Computed values

According to r2SCAN-L, a neutral W vacancy (next to 8 W) in TaW5Mo2 (I4/mmm) (32-atom cell) has a mean density of states in a window of roughly ±0.4 eV centred on E_F of 0.517 states/eV per atom. At the HSE level, RhPt (#129) shows a mean density of states in a window of roughly ±0.4 eV centred on E_F of 0.999 states/eV per atom. According to r²SCAN, a cadmium substitutional on titanium (CdTi) (7-fold site) in Ti5Se4 (#87) (1 in 15) has a mean density of states in a window of roughly ±0.4 eV centred on E_F of 0.716 states/eV per atom. According to GGA-PBEsol, a neutral La vacancy (next to 2 Au and 5 Pt) in La4Pt3Au (Pmm2) (32-atom cell) has a mean density of states in a window of roughly ±0.4 eV centred on E_F of 0.736 states/eV per atom. At the GGA-PBEsol level, La2ScPd4Sb3 (#21) shows a mean density of states in a window of roughly ±0.4 eV centred on E_F of 0.530 states/eV per atom. At the r2SCAN+SOC level, HfNbCoSi2 (C2/m) shows a mean density of states in a window of roughly ±0.4 eV centred on E_F of 0.537 states/eV per atom. At the AM05 level, ScAuSn (#189) shows a mean density of states in a window of roughly ±0.4 eV centred on E_F of 0.607 states/eV per atom. According to r²SCAN, a neutral molybdenum vacancy defect (VMo) in MoNi6Al (#123) (32-atom cell) has a mean density of states in a window of roughly ±0.4 eV centred on E_F of 0.734 states/eV per atom. According to DFT-LDA, LaCu2O4 (#88) has a mean density of states in a window of roughly ±0.4 eV centred on E_F of 0.419 states/eV per atom and a maximum atom-resolved spin moment of 0.000 μB. According to HSE, Zr substituting for Ti in calcite-type TiBO3 (R-3c) (1 in 8) has a mean density of states in a window of roughly ±0.4 eV centred on E_F of 0.041 states/eV per atom, a spin polarisation near the Fermi level of 91.66 %, a total magnetic moment per cell of 8 μB and a maximum atom-resolved spin moment of 1.475 μB. At the r2SCAN+rVV10 level, Al2Zr2TeSe (P4mm) shows a mean density of states in a window of roughly ±0.4 eV centred on E_F of 0.639 states/eV per atom. At the r²SCAN level, Si substituting for As (next to 1 Ca, 3 Y and 2 Zr) in CaY2ZrAs4 (P2/m) (1 in 16) shows a mean density of states in a window of roughly ±0.4 eV centred on E_F of 0.215 states/eV per atom. According to GGA-PBEsol, Li substituting for Mg in Sr2MgIr4Ge3 (P-4m2) (1 in 4) has a mean density of states in a window of roughly ±0.4 eV centred on E_F of 0.371 states/eV per atom. At the GGA-PBEsol level, La8CuSn2 (#2) shows a mean density of states in a window of roughly ±0.4 eV centred on E_F of 1.187 states/eV per atom. At the GGA-PBEsol level, La5CSe4 (#79) shows a mean density of states in a window of roughly ±0.4 eV centred on E_F of 0.466 states/eV per atom. According to HISS, a silver substitutional on indium (AgIn) in Ta3In (#223) (1 in 8) has a mean density of states in a window of roughly ±0.4 eV centred on E_F of 0.856 states/eV per atom. According to DFT-LDA, a silicon substitutional on aluminum (SiAl) (site 3 of 4) in NiCu3Al2 (#156) (6.25% Si) has a mean density of states in a window of roughly ±0.4 eV centred on E_F of 0.505 states/eV per atom, a total magnetic moment per cell of 0.002 μB and a maximum atom-resolved spin moment of 0.001 μB. At the r2SCAN+rVV10 level, a gallium substitutional on silicon (GaSi) in BaCo2Si2 (#139) (1 in 10) shows a mean density of states in a window of roughly ±0.4 eV centred on E_F of 0.408 states/eV per atom. At the optPBE-vdW level, a zinc substitutional on gallium (ZnGa) in ordered Ca2AgIn0.5Ga0.5 (#166) (1 in 4) shows a mean density of states in a window of roughly ±0.4 eV centred on E_F of 0.662 states/eV per atom. At the r2SCAN+SOC level, δ-AuSn shows a mean density of states in a window of roughly ±0.4 eV centred on E_F of 0.309 states/eV per atom. At the GGA-PBEsol level, a neutral aluminum vacancy defect (VAl) in ordered CaGa0.5Al0.5 (#63) (32-atom cell) shows a mean density of states in a window of roughly ±0.4 eV centred on E_F of 0.625 states/eV per atom. At the DFT-LDA level, a palladium substitutional on copper (PdCu) in NbIrCu4 (#216) (1 in 16) shows a mean density of states in a window of roughly ±0.4 eV centred on E_F of 0.417 states/eV per atom. According to r²SCAN, a gallium substitutional on niobium (GaNb) in niobium monosulfide (#156) (1 in 18) has a mean density of states in a window of roughly ±0.4 eV centred on E_F of 0.589 states/eV per atom. At the r²SCAN level, a neutral zinc vacancy defect (VZn) in Ti2ZnSn (#123) (32-atom cell) shows a mean density of states in a window of roughly ±0.4 eV centred on E_F of 0.771 states/eV per atom. According to r²SCAN, Bi substituting for Si (site 3 of 3) in Ca2PtPd3Si4 (C222) (1 in 12) has a mean density of states in a window of roughly ±0.4 eV centred on E_F of 0.400 states/eV per atom. At the optB88-vdW level, Ba2Zn6Sn3 (#157) shows a mean density of states in a window of roughly ±0.4 eV centred on E_F of 0.269 states/eV per atom. At the OFR2 level, Ti4Fe4CoIr3In4 (#215) shows a mean density of states in a window of roughly ±0.4 eV centred on E_F of 0.906 states/eV per atom, a spin polarisation near the Fermi level of -30.66 % and a maximum atom-resolved spin moment of 1.960 μB. At the TM level, a neutral niobium antisite on the tantalum site (NbTa) in TaNb5C3 (#146) (36-atom cell) (remark: doubtful: the average over energy may be far from the value at the Fermi level itself, and can even change the other way) shows a mean density of states in a window of roughly ±0.4 eV centred on E_F of 0.448 states/eV per atom. At the r²SCAN level, a platinum substitutional on ruthenium (PtRu) (site 4 of 4) in ordered Ta0.75Nb0.25Ru (#123) (12.5% Pt) shows a mean density of states in a window of roughly ±0.4 eV centred on E_F of 0.782 states/eV per atom. According to r²SCAN, a manganese substitutional on vanadium (Mn_V) in Ta2VFe3 (#166) (1 in 4) (remark: doubtful) has a mean density of states in a window of roughly ±0.4 eV centred on E_F of 0.821 states/eV per atom, a spin polarisation near the Fermi level of 20.54 %, a total magnetic moment per cell of 24.71 μB and a maximum atom-resolved spin moment of 2.584 μB. According to HSE03, Cd substituting for In (next to 4 In and 2 Se) in In2Se (C2/m) (1 in 16) has a mean density of states in a window of roughly ±0.4 eV centred on E_F of 0.197 states/eV per atom. At the WC level, a neutral Ru interstitial in RuNiAl12 (Amm2) (28-atom cell) shows a mean density of states in a window of roughly ±0.4 eV centred on E_F of 0.386 states/eV per atom.